r2SCAN predicts that ZrO2:(Al,F) in the polar Pca2₁ phase, 12.5% cation-site Al and 6.25% anion-site F (fully relaxed, one Zr28Al4O60F4 special quasirandom structure (SQS), single-domain, x_1 along the long axis and x_3 along P, with P referenced to fluorite) (remark: not checked against measurements; the polar phase is strongly distorted; a more distorted form of the stress-free polar phase is lower; uncertain, as one strain is very soft) has a piezoelectric strain coefficient d33 of -5.0 pm/V, a piezoelectric strain coefficient d31 of -8.8 pm/V, a piezoelectric strain coefficient d32 of 1.1 pm/V, a piezoelectric strain coefficient d15 of -32.1 pm/V and a piezoelectric strain coefficient d24 of 12.2 pm/V.
r2SCAN+rVV10//rev-vdW-DF2 gives a single Br atom bound to the Al termination of γ-TiAl(110) (remark: the same calculation in rev-vdW-DF2 missed its lab check on binding energies; the slab's lower magnetic state isn't used) an adsorption free energy in the harmonic approximation at 200 °C and 10 Pa of -2.19 eV, an adsorption free energy in the harmonic approximation at 300 °C and 10 Pa of -1.99 eV and an adsorption free energy in the harmonic approximation at 400 °C and 10 Pa of -1.79 eV.
HISS + transition-state theory with a kT/h prefactor predicts that an N dangling bond (back-bonded to two Si) near the nitrided SiO2/Si(110) interface (0.3 Å into the amorphous SiO2 from interface 2, total charge +1, reaction: N-H → bare N + H in a nearby bond) (remark: one path at one site in one model; a carrier stays in the bands, so the reacting atoms have another charge; not checked against measurements) has a log10 of the forward rate constant (s⁻¹) from the ZPE-corrected barrier at 125 °C of -28.9, a log10 of the forward rate constant (s⁻¹) from the ZPE-corrected barrier at 400 °C of -11.6, a log10 kr (s⁻¹, ZPE-corrected, T = 125 °C) of -1.0 and a log10 kr (s⁻¹, ZPE-corrected, T = 400 °C) of 4.9.
optB88-vdW//rev-vdW-DF2 gives the reaction SiCl(CH3)2* → SiClCH3* + CH3* on Ru(0001) (remark: not checked against measurements) a reaction energy relative to isolated adsorbed species, without coadsorbate interactions of -0.30 eV.
r2SCAN ΔSCF on r2SCAN+rVV10 geometries gives an O atom (bonded to C and Ge; O-C 1.41 Å, O-Ge 1.85 Å) of gaseous bis(1-dimethylamino-2-methyl-2-propoxo)germanium (Ge(dmamp)2) (free molecule) an O 1s ionization potential (IP, relative to vacuum, aligned to one experimental line) of 535.55 eV, an oxygen 1s core-electron binding energy shift (ΔCEBE) from O bonded to 2 H in gaseous H2O of -4.34 eV, an O 1s XPS shift due to initial-state effects, relative to O with 2 bonded H neighbors in H2O vapor of -1.65 eV and a final-state component ΔE_final of the O 1s shift from O bonded to 2 H in H2O gas of -2.69 eV.
PBEsol ΔSCF on r2SCAN+rVV10 geometries gives a surface Zr atom (bonded to 6 O, and to Cl of the adsorbate; 1.0 Å below the adsorbate-free surface's top heavy atom; one of 2 alike) beside intact adsorbed MoO2Cl2 on clean monoclinic ZrO2(-111) surface (0.75 nm⁻² coverage) (remark: its lab check passed, but had no case like this; at best metastable, as a reacted form is lower; less sure for a transition metal in a compound) a Zr 3d5/2 chemical shift referenced to the substrate's own Zr 3d5/2 line of 0.03 eV.
PBEsol gives the band of the symmetric Si-H stretch of SiH2 bonded to Si (one mode per cell) at the reacting site after the step Si2H6(g) → Si2H5* + H* (at the two atoms of one dimer (bare Si and bare Ge)) on bare Si(001) slab with the (2×1) reconstruction (supercell cross-section 2.4 nm²) (remark: not checked against measurements; the product may have lower forms) an infrared band strength per cell for out-of-plane polarisation of 0.2 km/mol.
r2SCAN predicts that wz-GaN:Zn,Ti with 4.17% Zn and 4.17% Ti as percentages of all cation sites (σ = 0, single SQS configuration, Ga44Zn2Ti2N48) (remark: not checked against measurements) has a c-axis longitudinal acoustic velocity with piezoelectric stiffening of 8.01 km s⁻¹.
ωB97M-V without VV10//ωB97X-D3(BJ) gives gaseous SiFBrI (name: bromofluoroiodosilyl radical) (remark: not checked against measurements) a static electronic polarizability (αxx + αyy + αzz)/3 of 12.7 Å^3.
RPBE//rev-vdW-DF2 gives the bond-breaking step that turns adsorbed CH3CCH2 into adsorbed CH2CCH2 plus hydrogen adatom on Al/Rh-terminated RhAl(110) an activation barrier relative to the adsorbed reactant of 0.61 eV.
r2SCAN predicts that Se_{O} in InGaZnO4 in No. 10 (ordered cations, at the O site with nearest neighbours 1 Ga + 3 In (d_avg = 2.15 Å), spin moment 0 μB in the +4 charge state and 1 μB in the +3 charge state) (remark: it has rearranged away from the named sites; one charge is never the lowest (negative U); an unsure charge correction; from an extrapolated curve; such values missed their lab check) has a Franck–Condon energy EFC in final charge state +4, from the ground-state geometry of initial charge state +3 of 2.06 eV, a mean number of phonons emitted (Huang–Rhys factor) on relaxing in charge state +4 from the charge +3 geometry of 62, a Franck–Condon energy EFC in final charge state +3, from the ground-state geometry of initial charge state +4 of 1.44 eV and a mean number of phonons emitted (Huang–Rhys factor) on relaxing in charge state +3 from the charge +4 geometry of 78.
r2SCAN-D4//ωB97X-D3(BJ) gives the gas-phase electron-impact dissociative ionization GaO(OH) + e⁻ → O⁺ + Ga(OH) + 2e⁻ (remark: not checked against measurements) a thermochemical threshold at 0 K of 17.07 eV.
HSE06 gives oxygen vacancy (V_O) in amorphous indium gallium oxide with In:Ga = 1:5 (average over sites) (remark: a learned potential made the glass; not checked against measurements; the RPA puts such levels lower in energy) an E_CBM - E(0/+2) of 0.21 eV, an energy of the conduction band minimum relative to the (+2/0) transition level, after any downhill hop at each charge of -0.05 eV and an EC − ε(+2/0), both charge states at one site of 0.33 eV.
r2SCAN predicts that B_{Zr} in HfZrO4 in No. 65 has a Bader charge on B for defect charge state q = +3 of 2.42 e and a Bader charge on B for defect charge state q = -1 of 2.42 e.
PBEsol gives perovskite-type SrZrO3 (orthorhombic Pnma film, (001) epitaxy, isotropic in-plane strain 0%, pseudocubic axes b ≥ a) (remark: the same calculation in r2SCAN+rVV10 missed its lab check; r2SCAN+rVV10 missed a lab check of how strain shifts anatase's soft mode) a polar soft-mode frequency ωSM along a of 142 1/cm, a frequency of the soft mode polarized along b of 104 1/cm, a polar soft-mode frequency ωSM along c of 142 1/cm, a relative contribution of the soft mode to the lattice dielectric constant along a of 0.14, a fractional soft-mode contribution to ε_ion along b of 0.25 and a relative weight of the soft mode in the phonon part of the permittivity (E ∥ c) of 0.13.
rev-vdW-DF2//r2SCAN+rVV10 predicts that the reaction [C5H4N]* + Hf(OtBu)4 → OtBu* + [C5H4N]Hf(OtBu)3* (Hf(OtBu)4 = tetrakis(tert-butoxo)hafnium) at a full inhibitor layer of pyridine (bound by pyridine → C5H4N* + ½ H2; 4.7 per nm²), less one molecule per cell, on Cu(111) (clean surface) (simulation cell cross-section 1.48 nm²) (remark: not checked against measurements; a surface atom is drawn up, over an unknown barrier; from a constrained structure, not a true saddle) has a saddle-point energy relative to the isolated reactants of 2.39 eV and an energy barrier with respect to the adsorbed state of 3.18 eV.
r2SCAN+rVV10 predicts that RuO4 on the bare AlN(10-10) surface (molecularly adsorbed at 1.08 per nm²) (remark: not checked against measurements; partly dissociated, with a bond stretched by over 18%; the gap nearly closes, so it's sensitive to the cell and method) has a ΔE_ads (negative means binding) of -4.07 eV.
harmonic transition-state theory on rev-vdW-DF2 predicts that *SiHCl → *SiH + *Cl on NiSi2(111) (Si-terminated) (remark: this method missed its lab check on barriers) has a base-10 logarithm of the forward reaction rate constant in s⁻¹ at 200 °C of 9.8, a base-10 logarithm of the forward reaction rate constant in s⁻¹ at 300 °C of 10.3, a base-10 logarithm of the forward reaction rate constant in s⁻¹ at 400 °C of 10.6 and a base-10 logarithm of the per-site reverse rate constant in s⁻¹ at 300 °C and unit coverages of 7.7.
PBE0-D3(BJ)//ωB97X-D3(BJ) gives the gas-phase dissociative electron attachment e⁻ + SnMe3(SiCl3) → SnMe3⁻ + SiCl3 (remark: not checked against measurements) a thermochemical threshold at 0 K of 1.48 eV.
r2SCAN+rVV10 predicts that Pca2_1 HfO2 with 12.5 cat.% Al clustered on adjacent cation sites and compensating V_O on 3.12% of O sites (unstressed, Hf28Al4O62 simulation cell, polarization switching of 32 f.u. along the lowest unconstrained path identified) has a transition-state volume per cation of 33.02 Å^3 and a calculated electronic band gap (at the transition state) of 3.92 eV.
harmonic transition-state theory on rev-vdW-DF2 predicts that the reaction Cu(CH3C(O)CHC(CH2)O)(acac)* → Cu(acac)* + CH3C(O)CHC(CH2)O* on Al-terminated θ-CuAl2(001) (acac: acetylacetonate) (remark: this method missed its lab check on barriers; the surface itself rearranges; a bond is so stretched that an adsorbate may be little more than its pieces) has a base-10 logarithm of the forward reaction rate constant in s⁻¹ at 200 °C of 8.0, a base-10 logarithm of the forward reaction rate constant in s⁻¹ at 300 °C of 8.8 and a base-10 logarithm of the forward reaction rate constant in s⁻¹ at 400 °C of 9.4.
r2SCAN gives interstitial H in non-crystalline Ga-Zn oxide of metal ratio Ga:Zn = 1:5 (O-Ga1Zn3 sites, averaged) (remark: a learned potential made the glass; not checked against measurements) a relative energy with respect to the average oxygen site, charge +1 of 0.16 eV.
one-shot HSE06 on r2SCAN+rVV10 orbitals and geometries gives a free-standing (-101) film of 8 cation layers cut from monoclinic (P21/c) HfO2 (with 3 HCl taken up on each face per 35 Å² cell) (remark: not checked against measurements; some molecules are loosely bound and turn easily; sensitive to the arrangement of H; the k-mesh can miss a band edge) an electron affinity measured from the bulk EC to the mean of the two surface vacuum levels of 2.97 eV.
HSE06 on r2SCAN geometries predicts that an O atom (bonded to 2 In and 1 Ga at 1.85 to 2.26 Å) in amorphous indium gallium zinc oxide with an atomic ratio of In:Ga:Zn = 1:2:1 (quenched, defect-free, sample ID 2) (remark: such values missed their lab check; a learned potential made the glass) has a ¹⁷O quadrupole coupling constant (C_Q) of 3.76 MHz.